Calculated properties

## cubic diamond (C), As–H complex (As_C–H_i), trigonal C_3v center, charge q = 0
DFT-r2SCAN results
H–As bond length at the defect: 1.436 Å
net integrated spin magnetization: 0 μB

## GaAs, Be–H complex (Be_Ga–H_i), trigonal C_3v center, charge q = 0
DFT-r2SCAN results
H-As bond distance at the defect in the 64-site cell with one k-point: 1.530 Å
Be-H bond distance at the defect in the 64-site cell with one k-point: 1.736 Å
net integrated spin magnetization: 0 μB

## zinc-blende AlAs (F-43m), interstitial H, charge +1, Cs but nearly C3v symmetry
DFT-r2SCAN results
H-As bond distance at the defect in the 64-site cell with one k-point: 1.545 Å
net integrated spin magnetization: 0 μB

## cubic BAs, H–H complex (H_i–H_i), trigonal C_3v center, charge q = 0
HSE06 at r2SCAN's lattice results
remark: the cell may be too small
H-As bond distance at the defect in the 64-site cell with one k-point: 1.494 Å
shortest H–B bond length at the defect (64-site supercell, single k-point): 1.181 Å